Simulation summary

- cubic Cs3SF (space group No. 221): LDA K0 32 GPa
- orthorhombic Ti3NbRu3Co (space group No. 38): MACE-MPA-0 (machine-learned potential) K0 203 GPa